Calculated properties

According to DFT (r2SCAN), Ag substituting for Al at the (101)[010] symmetric tilt grain boundary in θ-CuAl2 (1.08 solute atoms per nm²) (remark: a lower structure of the clean boundary exists) has a shortest Ag-Cu contact of 2.61 Å, a shortest Ag-Al contact of 2.82 Å and an expansion normal to the boundary relative to the clean boundary of 0.02 Å. According to DFT (r2SCAN), silver impurity at the Σ5 (310)[001] symmetric tilt boundary in fcc copper (substitutional at Cu site, 1.24 solute atoms/nm²) has a shortest Ag-Cu contact of 2.66 Å, a Bader partial charge on the Ag solute of -0.03 e and an expansion normal to the boundary relative to the clean boundary of 0.03 Å.